Lu$_{8}$O$_{8}$H$_{7}$F (R3m) by DFT (PBEsol) -> static dielectric constant ε$_{0}$ 15